Calculations on Al on Hf's site in 1T-HfS2 (P-3m1) with r2SCAN+rVV10 with HSE06 band edges (remark: further charges may be stable) yield a full width at half maximum of the emission band at 300 K for electron capture at charge 0 of 0.45 eV.
Calculations on a substitutional Co impurity at the Ta site (Co_Ta) in Ta₃N₅ (tantalum(V) nitride) (Cmcm) (site 4c at 0 0.2 0.25) with r2SCAN with HSE06 band edges (remark: further charges may be stable) yield a full width at half maximum of the emission band at 300 K for electron capture at charge -1 of 0.51 eV.
With r2SCAN with HSE06 band edges, we obtain for Ni on Ca's site in SrCa2O3 (P-3m1) a 300 K emission peak width (FWHM) for capture of a VBM hole by the -1 charge state of 0.74 eV.
With r2SCAN with HSE06 band edges, we obtain for a substitutional Ni impurity at the Ag site (Ni_Ag) in AuAgO₂ (P2₁/c) a 300 K emission peak width (FWHM) for capture of a VBM hole by the 0 charge state of 0.22 eV.